TaS$_{2}$, free-standing 2D crystal, 2L, θ = 180°, S atop S
functional: PBE+D3(BJ)
work function: 5.95 eV